We ran DFT (PBEsol) on tetragonal CuBaAs in I41md and found that its E_f is -0.74 eV per atom.